DFT results

## rock-salt LuBi, uniaxial strain ε = -1% along [001]
PET-OMAD-S (machine-learned potential) results
remark: without LO-TO splitting
highest optical phonon frequency at Γ: 107 cm-1